{"compound": "Ru(dmbd)(CO)3 adsorbed on Al-terminated RuAl(100) precovered with 14.9 Al per nm²", "system": "1.61 nm² cell, dmbd: 2,3-dimethylbutadiene", "method": "optB88-vdW//rev-vdW-DF2", "remark": "the same calculation in rev-vdW-DF2 missed its lab check on clean surfaces; the surface itself rearranges; an adsorbed state may be short-lived; the layer is metastable", "surface binding energy of the adsorbate, E_b (negative if bound) [eV]": -2.42, "change in adsorption energy relative to the clean surface (positive = weaker binding) [eV]": -0.98}